Simulation summary

cesium thallium indium oxide Cs₃TlIn₂O₆ (#12); r2SCAN; atomic volume: 17.4 Å^3/atom